Simulation summary

With HISS, we obtain for O interstitial in low-density amorphous InGaZnO4 (5.53 g/cm³) (at a site where it rests at charge 0 as a peroxide ion, with O bonded to Ga at 1.94 Å, In at 2.19 Å, and O bonded to Ga at 2.02 Å, In at 2.14 Å) (remark: a learned potential made the glass; not checked against measurements, and a related check on crystals missed; one site in one model) a (0/-2) charge transition level below the CBM of 1.61 eV and a (0/-2) charge transition level above the VBM of 1.69 eV. With r2SCAN ΔSCF on r2SCAN+rVV10 geometries, we obtain for a surface Mo atom (bonded to O and 10 Mo, and to 2 C of the adsorbate; 1.0 Å below the adsorbate-free surface's top heavy atom) beside intact adsorbed tricarbonyl(1,3-cyclohexadiene)ruthenium on p(2×1)-O/Mo(110) (0.5 ML, threefold hollow) (coverage 0.89 per nm²) (remark: its lab check passed, but had no case like this; a bond of the surface opens) a Mo 3d5/2 binding energy (referenced to the Fermi level, calibrated to one measured line) of 228.33 eV, a ΔE_B(Mo 3d5/2) relative to the substrate line of 0.44 eV, a Mo 3d5/2 initial-state shift vs. the substrate line of 0.57 eV and a final-state contribution to the Mo 3d5/2 core-level shift relative to the substrate peak of -0.13 eV. Calculations on an O atom (bonded to 3 Ga; 3.62 Å from the defect) at an O vacancy holding one H (charge +1; as H on metal; the missing O was bonded to 1 In and 2 Ga; nearest metals Ga at 1.6 Å, Ga at 2.0 Å, In at 2.5 Å, Ga at 3.3 Å and Ga at 3.6 Å) in a-In-Ga-O (cation ratio In:Ga = 1:5) with LAK on r2SCAN geometries (remark: such values missed their lab check; a learned potential made the glass) yield a ¹⁷O quadrupole coupling constant (C_Q) of 5.22 MHz. Calculations on an O atom (bonded to 2 Ga and 1 Zn; 2.42 Å from the defect) at an O vacancy with one H 2.4 Å away (charge -1; as H on metal; the missing O was bonded to 2 Ga and 1 Zn; the metals nearest to the vacant site are Ga at 1.5 Å, Zn at 1.7 Å, Ga at 2.1 Å, Ga at 2.6 Å and Ga at 2.9 Å) in amorphous Ga-Zn oxide (Ga:Zn = 5:1) with r²SCAN (remark: not checked against measurements; a learned potential made the glass; metals trap two of the electrons; without the cell's charged background, about 0.2 eV higher per unit of positive charge; with the core hole its sign may differ) yield an initial-state oxygen 1s core-electron binding energy minus its mean value in the film without defects of -0.10 eV and an O 1s binding energy shift in the initial-state approximation, relative to the same atom without the defect of 0.14 eV. With HISS, we obtain for the amorphous Al2O3/bixbyite In2O3(001) interface with one nearby O atom replaced by C (6.2 Å into the bixbyite In2O3 from interface 1) (remark: one site in one model; shallow levels aren't counted; includes a wider rearrangement of the stack; its depth differs with its charge) a stable charge state with the Fermi level at the valence band maximum of bixbyite In2O3 of 6 e and a charge state of lowest formation energy with E_F at the CBM of In2O3 in the bixbyite structure of 2 e. Calculations on the cleavage of the Si-H bond of SiH2(GeH3)-H (a cluster model of SiGe) by HF with H3O⁺ in aqueous solution (3 further explicit waters, etchant at 1 mol/L, its parts already together, direct path with no adduct) with LC-ωPBE-D3(BJ)/SMD//B3LYP-D4 (remark: this method missed its lab check) yield a reactant-complex free energy at 25 °C, referenced to the free reactants of 28.5 kJ mol⁻¹, a free energy change at 25 °C from the separate reactants to the transition state for Si-F bond making, Si-H bond breaking and 3 H transfers of 99.7 kJ mol⁻¹ and a Gibbs free energy of the product complex relative to the separated reactants at 25 °C of -40.6 kJ mol⁻¹. Calculations on an O atom (neighbours In at 2.12 Å (which has 6 O), In at 2.15 Å (5 O), In at 2.20 Å (6 O), In at 2.27 Å (5 O)) in amorphous oxide with a metal composition of In:Ga:Zn = 10:1:1 (defect-free, quenched sample 7) with LAK ΔSCF on r2SCAN geometries (remark: not checked against measurements; a learned potential made the glass) yield a core-electron binding energy shift ΔCEBE of O 1s from the O mean in the defect-free film of -0.08 eV. With r²SCAN, we obtain for Li migration by the interstitial mechanism in Nb (space group Im-3m) a Q_B(Li, TS) from Bader charge analysis of 0.76 e, a local magnetic moment on Li in the transition state of 0 μ_B, a transition-state relaxation volume of 15.1 Å^3 and a d_min(Li-Nb) at the TS of 2.19 Å. With r²SCAN, we obtain for the molybdenum-nitrogen pair (Mo_In–N_O) in bixbyite indium oxide (space group Ia-3) (charge +1, C1 symmetry, local vibrational mode: the highest of 2, mainly a stretch of Mo-N) a fraction of the mode's kinetic energy localized on the defect's N atom of 0.85, a squared amplitude of the normalized mass-weighted eigenvector on a Mo atom 1.78 Å from the defect N of 0.08 and an angle between ⟨110⟩ and the displacement of the defect N atom of 11 degrees. With binary-encounter-Bethe (BEB) theory on G0W0 levels//ωB97X-D3(BJ), we obtain for gaseous SeMe(SH) (name: methyl(sulfanyl)selenium) (remark: not checked against measurements) a total electron-impact ionization cross section at 70 eV of 12.1 Å², a total electron-impact ionization cross section at 100 eV of 11.3 Å², a total electron-impact ionization cross section at 200 eV of 8.41 Å², a total electron-impact ionization cross section at 500 eV of 4.70 Å² and a total electron-impact ionization cross section at 1000 eV of 2.79 Å². Calculations on Si on Ga's site with added H near the interface of Al2O3 on cation-terminated In0.5Ga0.5As(001) (3.7 Å into the In0.5Ga0.5As from interface 1, the upper cation-terminated (001) face of In0.5Ga0.5As against Al2O3) with HSE (remark: one site in one model; the passivant doesn't stay bonded at the defect) yield a total spin magnetization in charge state +2 of 0.00 μ_B. With r²SCAN, we obtain for hexagonal ZrB2 (zirconium diboride) (space group P6/mmm) (AlB2-type structure, in tension along [10-10], other stresses relaxed) a volume change at 1% tensile strain of 0.7 %, a volume change at 2.5% tensile strain of 1.7 %, a volume change at 5% tensile strain of 3.5 %, a volume change at 7.5% tensile strain of 4.9 %, a volume change at 8.8% tensile strain of 5.5 % and a volume change at 10% tensile strain of 6.1 %. With PBEsol ΔSCF on r2SCAN geometries, we obtain for the tin-nitrogen pair (Sn_Hf–N_i) in monoclinic hafnium oxide (charge +1, atom: O with 1 N at 1.46 Å, 2 Hf at 2.13 to 2.21 Å and 1 Sn at 2.38 Å, 1.5 Å from the defect) (remark: such values missed their lab check) an O 1s BE shift referenced to the same crystallographic site in the pristine host of 2.28 eV and an O 1s core-level binding energy shift relative to the average over O sites in the perfect crystal of 2.04 eV. Calculations on a single Sb atom adsorbed on the pristine β-Si3N4(0001) surface (unreacted with the surface) with HSE06+D3(BJ)//r2SCAN+rVV10 (remark: the same calculation in r2SCAN+rVV10 missed its lab check; the surface is metastable, as it has a lower form) yield a binding energy relative to the free atom (positive = bound) of 3.24 eV. Calculations on the recoil ejection of Zn from the surface of fluorinated wurtzite ZnO(0001), with 5.6 bridging F per nm² (kick along the outward normal to the Zn atom, which has 3 Zn-O and 2 Zn-F bonds to the surface and lies 1.10 Å below the highest atom, 1.08 nm² cell at 0 K) with r²SCAN yield a pre-kick mean Zn-O bond length to the surface of 2.03 Å, a pre-kick mean Zn-F bond length to the surface of 2.18 Å, a Bader charge on the kicked Zn atom before the kick of 1.36 e, a mean partial charge from Bader analysis on the fluorine attached to it before momentum transfer of -0.78 e and a mean partial charge from Bader analysis on the oxygen attached to it before momentum transfer of -1.25 e. With r2SCAN with semicore states, we obtain for an O atom (bonded to 3 In and 1 Ga at 1.98 to 2.28 Å) in a-In-Ga-O (cation ratio In:Ga = 3:1) (defect-free, quenched sample 5) (remark: such values missed their lab check; a learned potential made the glass; the sign means little, as η is near 1) a ¹⁷O quadrupole coupling constant (C_Q) of -1.56 MHz. With HISS, we obtain for N on O's site near the interface of amorphous Al2O3 on amorphous InGa3Zn2O8 (6.3 Å into the amorphous InGa3Zn2O8 from interface 1) (remark: one site in one model; a metastable level in HSE06; the same calculation in HSE06 missed its lab check) an ε(+1/0) − E_VBM, a-InGa3Zn2O8 of 2.81 eV and an ε(0/-1) − E_VBM, a-InGa3Zn2O8 of 2.50 eV. Calculations on an O atom (bonded to 3 Ga at 1.84 to 1.89 Å) (the higher in coupling of 2 such) in amorphous Ga-Zn oxide (Ga:Zn = 2:1) (defect-free, quenched sample 3) with r2SCAN with semicore states (remark: such values missed their lab check; a learned potential made the glass) yield a ¹⁷O quadrupole coupling constant (C_Q) of 5.88 MHz. With r²SCAN, we obtain for substitutional oxygen in cubic C (carbon) (space group Fd-3m) (net spin 0 μB at charge 0 and 1 μB at charge -1) (remark: the spin is unsure; may be a broken-symmetry spin state; such barriers missed their lab check, and real ones can be far lower) an activation barrier for capture of an electron at charge 0, Marcus model of 1.23 eV. Calculations on the reaction Si-N + HCl → Si-Cl + H-N of one molecule with one Si-N bond in silicon-rich hydrogenated amorphous silicon nitride (SiN:H) with 13% H (modelled as Si52N56H16) (at one 1.76 Å bond picked for a low transition state, with the attacked Si bonded to 3 N and 1 Si, and the leaving N to 3 Si at angles of 106° and 117° to the bond, at the transition state) with r2SCAN+rVV10 (remark: the glass is a bond-switching model; the highest of 2 saddles; the attacked bond doesn't fully break) yield an imaginary frequency (rest of the glass fixed) of 226 1/cm, an internuclear distance r between the attacked silicon and the leaving nitrogen of 1.80 Å, a d(Si–Cl) between the attacked atom and the Cl from the molecule of 3.50 Å, a distance between the Cl of the molecule and the transferred H of 1.44 Å and a N···H distance (leaving atom to transferred atom) of 1.49 Å. Calculations on the recoil ejection of H from the surface of amorphous SiO2 with 2.1 OSiMe3 and 2.1 OH groups per nm² (kick along the outward normal to the H atom, which has 1 H-O bond to the surface and lies 3.80 Å below the highest atom, 1.45 nm² cell at 0 K, one trajectory after a recoil of 8.55 eV) with r2SCAN molecular dynamics (remark: a learned potential made the glass) yield a normal translational energy E_n of H at time 15.12 fs of 1.40 eV, a normal translational energy E_n of H at time 18.27 fs of 1.22 eV, a normal translational energy E_n of H at time 21.54 fs of 1.21 eV, a normal translational energy E_n of H at time 24.84 fs of 1.22 eV, a normal translational energy E_n of H at time 28.13 fs of 1.22 eV and a normal translational energy E_n of H at time 31.43 fs of 1.21 eV. With harmonic transition-state theory on optB88-vdW//rev-vdW-DF2, we obtain for the reaction RhCp(CO)2* → Rh(cyclo[CCHCHCHCH])(CO)2* + H* on Rh(211) precovered with 1.7 (Cp) per nm² (1.78 nm² cell) (remark: the same calculation in rev-vdW-DF2 missed its lab check on clean surfaces' barriers; the layer rearranges into a higher form than its reference, and a lower one may exist; an adsorbate's ring lies on the surface, and has nearly left its metal; the search may have missed a lower arrangement of the layer; the barrier may be too low, as DFT didn't follow the whole path; DFT didn't follow the whole path; the saddle is mainly another motion than the bond's breaking; may be too fast, as any rise to the separated fragments isn't counted) a log10 k_fwd (s⁻¹) at 200 °C of 7.0, a log10 k_fwd (s⁻¹) at 300 °C of 8.2 and a log10 k_fwd (s⁻¹) at 400 °C of 9.0. With HSE06 on r2SCAN geometries, we obtain for an O atom (bonded to 1 Ga and 3 Zn; 3.49 Å from the defect) at interstitial H (charge -1; as a hydroxyl; nearest metals Ga at 2.3 Å, Zn at 2.5 Å, In at 2.6 Å, In at 2.8 Å and Zn at 2.8 Å) in amorphous oxide with a metal composition of In:Ga:Zn = 3:1:2 (remark: such values missed their lab check; a learned potential made the glass; it may ionize in a larger cell; metals trap two of the electrons, and in HSE06 such forms are almost never as stable as charge +1) a ¹⁷O quadrupole coupling constant (C_Q) of -3.19 MHz. With TASK, we obtain for H_i near the SiO2/Si(001) interface in model 2 (3.9 Å into the amorphous SiO2 from interface 1, bonded to 1 H at charge +1, bonded to 1 H at charge -1) (remark: one site in one model; its rebonding leaves an atom further out short of a bond; the defect moves or rebonds away from this site; the same calculation in HSE06 missed its lab check) a defect effective U parameter centered on charge state 0 of 0.76 eV.